DFT results

ordered MoS0.5SeTe0.5, O dopant on a S site in a sheet, 1-in-6 replacement by HSE06 (remark: doubtful) → ionization energy 5.8 eV
zirconium tin sulfide (ZrSnS4), neutral S-on-Sn antisite in a sheet, 36-site supercell by PBEsol (remark: doubtful) → ionization energy 6.6 eV
AgBS2 [P21], (001) surface, 14.2 Å film by HSE06 → ionization energy 6.1 eV
potassium manganese chloride (KMnCl3) [P21/m, No. 11], (010)-oriented surface, 7.8 Å thick by HSE06 (remark: not the ground state) → ionization energy 7.1 eV